{"compound": "HfV2O6", "space_group": "Pbcn", "system": "bands: r2scan, kelvin: 600", "method": "r2SCAN+DMFT on the frontier bands at 600 K", "instantaneous local moment along one axis by DMFT on the frontier bands [μB]": 1}